{"formula": "Li4SeO5", "sg": "No. 15", "case": "(001) surface, film 15.5 angstroms in thickness", "xc": "r2SCAN", "ionization potential (IP) [eV]": 5.7}
{"formula": "La3Pt2NiIn3", "sg": "P31m", "case": "neutral Ni-on-Pt antisite, 27-atom cell, from the pure elements", "xc": "r2SCAN", "defect formation energy [eV]": 2.0}
{"formula": "RhPt3In", "sg": "Cmcm", "case": "(001) surface, 7.9 Å film", "xc": "r²SCAN+D3(BJ)-ATM", "density of states within about 0.2 eV of the Fermi energy [states/eV per atom]": 1.027}
{"formula": "CaRu2C2", "sg": "No. 139", "case": "(100) surface, film 7.5 angstroms in thickness", "xc": "r²SCAN+SOC", "density of states within about 0.2 eV of the Fermi energy [states/eV per atom]": 0.315}
{"formula": "MnFe6PtNi2", "sg": "No. 99", "xc": "r2SCAN", "density of states within about 0.4 eV of the Fermi energy [states/eV per atom]": 0.742, "degree of spin polarisation around EF [%]": -60.02, "maximum site-projected spin moment [μB]": 3.570}
{"formula": "La2Pd5Ge2", "sg": "No. 123", "case": "neutral palladium-on-lanthanum antisite (Pd_La) (12-fold site), 36-atom cell, chemical potentials of the pure elements", "xc": "PET-OMat-S (machine-learned potential)", "defect formation energy [eV]": 2.6}
{"formula": "BaPbHf2O6", "sg": "Imm2", "case": "S substituting for O (site 1 of 3), 1 in 18", "xc": "PBEsol", "lattice parameter a [Å]": 5.870, "b [Å]": 8.523, "lattice parameter c [Å]": 5.838, "average distance from the dopant site to its 2 nearest neighbors [Å]": 2.433, "relative change in volume per atom [%]": 2.263}
{"formula": "TaWMoSi6", "sg": "No. 107", "case": "(110) surface, film 9.1 angstroms in thickness", "xc": "r2SCAN", "work function Φ [eV]": 4.2}
{"formula": "Cu14ZnIn", "sg": "No. 123", "case": "neutral hydrogen at an interstitial site (H_i), 32-atom cell, chemical potentials of the pure elements", "xc": "PBEsol", "defect formation energy [eV]": 0.2}
{"formula": "RbMnI3", "sg": "No. 2", "case": "iodine-site bromine (Br_I) (4-fold site), substituted fraction x = 1/18", "xc": "GW (G0W0 from r²SCAN)", "calculated width of the largest electronic gap close to EF [eV]": 5.283, "calculated gap between the highest occupied and lowest unoccupied levels [eV]": 5.283}
{"formula": "HCdOF", "sg": "No. 31", "case": "(100) surface, film 12.1 angstroms in thickness", "xc": "HSE06", "calculated minimum vertical band gap [eV]": 3.877}
{"formula": "Fe5As", "sg": "Cmmm", "case": "(010) surface, 5.9 Å film", "xc": "BEEF-vdW", "remark": "doubtful: it includes the strain energy of another functional's geometry", "specific surface energy [J m⁻²]": 2.7}
{"formula": "SrRhZn", "case": "(100)-cut slab, roughly 9 angstroms thick, using the ordered phase's crystallographic axes, outermost rhodium atoms replaced by cobalt", "xc": "HSE12s", "calculated E_gap [eV]": 0.0}
{"formula": "CaHf4Zn5", "sg": "No. 123", "xc": "r²SCAN-L", "density of states within about 0.2 eV of the Fermi energy [states/eV per atom]": 0.387}
{"formula": "CsRbTe3", "sg": "No. 9", "case": "tellurium-site arsenic (As_Te) (5-fold site), substituted fraction x = 1/18", "xc": "AK13", "calculated width of the largest electronic gap close to EF [eV]": 0.892, "calculated gap between the highest occupied and lowest unoccupied levels [eV]": 0.892}
{"formula": "ScCoBN", "sg": "No. 129", "case": "neutral cobalt-on-scandium antisite (Co_Sc), 32-atom cell, chemical potentials of the pure elements", "xc": "r2SCAN", "remark": "doubtful: it includes the strain energy of another functional's geometry", "defect formation energy [eV]": 4.9}
{"formula": "Sn2PtSe6", "sg": "No. 162", "case": "2D sheet, thickness 1 layer", "xc": "optB88-vdW", "heat of formation [eV per atom]": -0.3}
{"formula": "NbMoCr3C2", "sg": "No. 8", "xc": "PET-OMat-S (machine-learned potential)", "G_Hill [GPa]": 112.0, "Hill-averaged Young's modulus [GPa]": 296.9, "maximum zone-centre vibrational frequency of the computational cell [cm⁻¹]": 587.2, "mixing enthalpy with respect to C2/m Mo2Cr3C2 and C2/m Nb2Cr3C2 [meV/atom]": 8.324, "ν (Hill average)": 0.325, "polycrystalline P-wave velocity [km s⁻¹]": 7.320}
{"formula": "SrYCuSe3", "sg": "P21/m", "case": "(001) surface, 8.7 Å film", "xc": "r2SCAN", "specific surface energy [J m⁻²]": 0.4}
{"formula": "Ir3CuZn4", "sg": "No. 139", "case": "zinc-site lithium (Li_Zn), x_Li = 6.25%", "xc": "SOGGA", "density of states within about 0.4 eV of the Fermi energy [states/eV per atom]": 0.473}
{"formula": "RbNaPb2As2", "sg": "P3m1", "case": "(11-20) surface, 4.3 Å film", "xc": "AM05", "electron affinity χ [eV]": 1.5}
{"formula": "Mg2CdZnS4", "sg": "No. 121", "case": "cadmium-site copper (Cu_Cd), substituted fraction x = 1/4", "xc": "N12", "remark": "doubtful: it includes the strain energy of another functional's geometry", "substitution energy [eV]": 1.8}
{"formula": "Ba3Cu3Si2", "sg": "No. 166", "case": "neutral barium-on-copper antisite (Ba_Cu), 32-atom cell, chemical potentials of the pure elements", "xc": "HSE06", "remark": "doubtful: it includes the strain energy of another functional's geometry", "defect formation energy [eV]": 2.7}
{"formula": "GdZnAsO", "sg": "No. 129", "xc": "PBEsol", "average volume per atom [Å3/atom]": 17}
{"formula": "Zn6S5Se", "sg": "C222", "case": "neutral Zn interstitial, 24-atom cell", "xc": "PBEsol", "calculated width of the largest electronic gap close to EF [eV]": 1.104, "calculated gap between the highest occupied and lowest unoccupied levels [eV]": 1.104}
{"formula": "InSn2", "sg": "No. 139", "xc": "r²SCAN+rVV10+SOC", "average volume per atom [Å3/atom]": 26}
{"formula": "Co2PtNi9", "sg": "No. 164", "xc": "EAM (force field)", "polycrystalline shear wave velocity [km s⁻¹]": 2.714, "θD from elastic constants [K]": 406.1}
{"formula": "CdZn2STe2", "sg": "No. 44", "xc": "HSE06", "average volume per atom [Å3/atom]": 28}
{"formula": "HfSTe", "sg": "No. 156", "case": "2D sheet, 2-layer", "xc": "r²SCAN+D3(BJ)", "calculated E_gap [eV]": 0.2}
{"formula": "Ba4SnP", "sg": "No. 123", "case": "neutral phosphorus vacancy (V_P), 24-atom simulation cell", "xc": "HSE06", "density of states within about 0.4 eV of the Fermi energy [states/eV per atom]": 0.519}
{"formula": "Cu2CoIrS4", "sg": "No. 6", "xc": "r2SCAN", "theoretical density [g/cc]": 6.099, "nearest-neighbor distance averaged over all atoms [Å]": 2.187, "lattice parameter a [Å]": 6.015, "b [Å]": 3.478, "lattice parameter c [Å]": 6.891, "average bond length from Ir to its 6 closest atoms [Å]": 2.360}
{"formula": "wolframite-type NiMoO4", "sg": "P2/c", "case": "Ir substituting for Mo, 1 in 4", "xc": "r²SCAN+rVV10", "remark": "not the ground state", "net spin magnetic moment per cell [μB]": 7, "maximum site-projected spin moment [μB]": 1.579}